First-principles data

Formula	System	Method	Result
wurtzite Al0.83Sc0.17N alloyed with La at 4.17% of the cation sites	stress-free, one quasi-random Al38Sc8La2N48 cell	r2SCAN+rVV10	V per cation 22.64 Å3; c/a lattice parameter ratio 1.578; u_avg (wurtzite internal parameter) 0.3863
polar orthorhombic (Pca21) ZrO2 with La on 6.25% of the cation sites and Mo on 3.12% of the cation sites	stress-free, one quasi-random Zr29La2MoO64 cell	r2SCAN+rVV10	V per cation 34.65 Å3; avg. polar displacement of anions vs. ideal fluorite lattice sites 0.274 Å
wurtzite AlN with Be on 12.5% of the cation sites and Si on 12.5% of the cation sites	stress-free, one quasi-random Al36Be6Si6N48 cell	r2SCAN+rVV10	V per cation 19.78 Å3; c/a lattice parameter ratio 1.605; u_avg (wurtzite internal parameter) 0.3815
zinc blende Al0.75Sc0.25N with In on 4.17% of the cation sites	stress-free, one quasi-random Al34Sc12In2N48 cell	r2SCAN+rVV10	V per cation 23.00 Å3